{"compound": "Hf3SiO8", "space_group": "P-43m", "method": "r2SCAN-L", "volume [Å³/atom]": 10.3}
{"compound": "Rb3InI4", "space_group": "Cmmm", "method": "SCAN", "calculated smallest direct gap [eV]": 3.395}